Calculations on Ba2CaPd4Bi3 [P-4m2] with r2SCAN+rVV10 yield a Bader volume averaged over Ba sites of 27.7 Å^3, a Bader volume averaged over Ca sites of 14.7 Å^3, a Bader volume averaged over Pd sites of 25.4 Å^3 and a Bader volume averaged over Bi sites of 30.0 Å^3.